Calculated properties

Q: What does TASK give for O_i point defect near the interface of a-HfO₂ on a-In₂O₃ (layer: amorphous HfO₂, distance from interface 1: 2.5 Å, bonded atoms: 2 Hf + 1 O (charge +2), 3 Hf (charge -2)) (remark: one site in one model; one charge is only metastable; includes a wider rearrangement of the stack; the defect moves or rebonds away from this site; not converged with the cell's size; its depth differs with its charge; the same calculation in HSE06 missed its lab check)?
A: The transition level above valence band of amorphous In2O3 (-1/-2) is -0.27 eV.